Task: estimate the rev-vdW-DF2 result for orthorhombic CrSiO3 (Pmma) (parallel magnetic moments).
Answer: largest spin moment on one atom 3.576 μB